{"compound": "tetragonal Si2GeC", "space_group": "P-4m2", "method": "MS2", "remark": "doubtful: the cell and its end members may not have kept one structure", "ΔE_mix vs. F-43m SiGe and F-43m SiC [meV atom⁻¹]": 439.0}